First-principles data

According to r²SCAN, MgIn4SnS8 (space group R3m) has a u_rms,∥c(S, 298 K) of 0.122 Å and a S RMS displacement ⊥ c at 298 K of 0.106 Å.
According to r²SCAN, Li₃NbO₄ (space group #13) has an rms displacement u_rms of Li along [100] at T = 298 K of 0.125 Å, a root mean square displacement (RMSD) of Li along the crystallographic b axis at 298 K of 0.127 Å, a u_rms,∥c(Li, 298 K) of 0.125 Å, an rms displacement u_rms of Nb along [100] at T = 298 K of 0.075 Å, a root mean square displacement (RMSD) of Nb along the crystallographic b axis at 298 K of 0.066 Å and a u_rms,∥c(Nb, 298 K) of 0.061 Å.
At the r2SCAN+rVV10 level, Ba₂BeP₂ (space group #72) shows an rms displacement u_rms of Ba along [100] at T = 298 K of 0.112 Å, a root mean square displacement (RMSD) of Ba along the crystallographic b axis at 298 K of 0.107 Å, a u_rms,∥c(Ba, 298 K) of 0.105 Å, an rms displacement u_rms of Be along [100] at T = 298 K of 0.107 Å, a root mean square displacement (RMSD) of Be along the crystallographic b axis at 298 K of 0.114 Å and a u_rms,∥c(Be, 298 K) of 0.109 Å.
According to r²SCAN, Li₂Ag₃PuO₆ (space group #12) has an rms displacement u_rms of Pu along [100] at T = 298 K of 0.082 Å, a root mean square displacement (RMSD) of Pu along the crystallographic b axis at 298 K of 0.081 Å, a u_rms,∥c(Pu, 298 K) of 0.087 Å, an rms displacement u_rms of O along [100] at T = 298 K of 0.109 Å, a root mean square displacement (RMSD) of O along the crystallographic b axis at 298 K of 0.108 Å and a u_rms,∥c(O, 298 K) of 0.104 Å.
At the r²SCAN level, K₂EuF₆ (space group #71) shows an rms displacement u_rms of F along [100] at T = 298 K of 0.123 Å, a root mean square displacement (RMSD) of F along the crystallographic b axis at 298 K of 0.122 Å and a u_rms,∥c(F, 298 K) of 0.128 Å.
According to r²SCAN, ZrCoSi (space group #62) has an rms displacement u_rms of Zr along [100] at T = 298 K of 0.060 Å, a root mean square displacement (RMSD) of Zr along the crystallographic b axis at 298 K of 0.065 Å, a u_rms,∥c(Zr, 298 K) of 0.062 Å, an rms displacement u_rms of Co along [100] at T = 298 K of 0.070 Å, a root mean square displacement (RMSD) of Co along the crystallographic b axis at 298 K of 0.063 Å and a u_rms,∥c(Co, 298 K) of 0.066 Å.
At the r2SCAN+rVV10 level, CuZn(OH)₃Cl (space group #11) shows an rms displacement u_rms of O along [100] at T = 298 K of 0.096 Å, a root mean square displacement (RMSD) of O along the crystallographic b axis at 298 K of 0.097 Å, a u_rms,∥c(O, 298 K) of 0.114 Å, an rms displacement u_rms of H along [100] at T = 298 K of 0.185 Å, a root mean square displacement (RMSD) of H along the crystallographic b axis at 298 K of 0.187 Å and a u_rms,∥c(H, 298 K) of 0.132 Å.
According to r2SCAN+U, Fe(TeO₃)F (space group #14) has an rms displacement u_rms of O along [100] at T = 298 K of 0.104 Å, a root mean square displacement (RMSD) of O along the crystallographic b axis at 298 K of 0.104 Å, a u_rms,∥c(O, 298 K) of 0.091 Å, an rms displacement u_rms of F along [100] at T = 298 K of 0.094 Å, a root mean square displacement (RMSD) of F along the crystallographic b axis at 298 K of 0.097 Å and a u_rms,∥c(F, 298 K) of 0.109 Å.
At the r²SCAN level, RbSbBrF₃ (space group #2) shows an rms displacement u_rms of Rb along [100] at T = 298 K of 0.150 Å, a root mean square displacement (RMSD) of Rb along the crystallographic b axis at 298 K of 0.173 Å, a u_rms,∥c(Rb, 298 K) of 0.164 Å, an rms displacement u_rms of Sb along [100] at T = 298 K of 0.134 Å, a root mean square displacement (RMSD) of Sb along the crystallographic b axis at 298 K of 0.152 Å and a u_rms,∥c(Sb, 298 K) of 0.140 Å.
At the r²SCAN level, MgZrO₃ (space group #148) shows a u_rms,∥c(Mg, 298 K) of 0.075 Å, a Mg RMS displacement ⊥ c at 298 K of 0.075 Å, a u_rms,∥c(Zr, 298 K) of 0.064 Å, a Zr RMS displacement ⊥ c at 298 K of 0.061 Å, a u_rms,∥c(O, 298 K) of 0.077 Å and an O RMS displacement ⊥ c at 298 K of 0.073 Å.
According to r²SCAN, Ru2Al3 (space group I4/mmm) has a u_rms,∥c(Ru, 298 K) of 0.062 Å, a Ru RMS displacement ⊥ c at 298 K of 0.053 Å, a u_rms,∥c(Al, 298 K) of 0.066 Å and an Al RMS displacement ⊥ c at 298 K of 0.068 Å.
According to r²SCAN, SrCrTeO₆ (space group #163) has a u_rms,∥c(O, 298 K) of 0.094 Å and an O RMS displacement ⊥ c at 298 K of 0.090 Å.
According to r2SCAN+U, YCoTeO6 (space group P-31c) has a u_rms,∥c(Y, 298 K) of 0.059 Å, an Y RMS displacement ⊥ c at 298 K of 0.070 Å, a u_rms,∥c(Co, 298 K) of 0.061 Å, a Co RMS displacement ⊥ c at 298 K of 0.051 Å, a u_rms,∥c(Te, 298 K) of 0.059 Å and a Te RMS displacement ⊥ c at 298 K of 0.050 Å.
At the r²SCAN level, Ba3Te4O11 (space group P-1) shows an rms displacement u_rms of O along [100] at T = 298 K of 0.145 Å, a root mean square displacement (RMSD) of O along the crystallographic b axis at 298 K of 0.144 Å and a u_rms,∥c(O, 298 K) of 0.148 Å.
According to r2SCAN+rVV10, La4N2Te2Se (space group C2/m) has an rms displacement u_rms of Te along [100] at T = 298 K of 0.103 Å, a root mean square displacement (RMSD) of Te along the crystallographic b axis at 298 K of 0.101 Å, a u_rms,∥c(Te, 298 K) of 0.101 Å, an rms displacement u_rms of Se along [100] at T = 298 K of 0.088 Å, a root mean square displacement (RMSD) of Se along the crystallographic b axis at 298 K of 0.088 Å and a u_rms,∥c(Se, 298 K) of 0.094 Å.
According to r²SCAN, K₂ZrF₆ (space group #15) has an rms displacement u_rms of K along [100] at T = 298 K of 0.128 Å, a root mean square displacement (RMSD) of K along the crystallographic b axis at 298 K of 0.127 Å, a u_rms,∥c(K, 298 K) of 0.126 Å, an rms displacement u_rms of Zr along [100] at T = 298 K of 0.082 Å, a root mean square displacement (RMSD) of Zr along the crystallographic b axis at 298 K of 0.094 Å and a u_rms,∥c(Zr, 298 K) of 0.079 Å.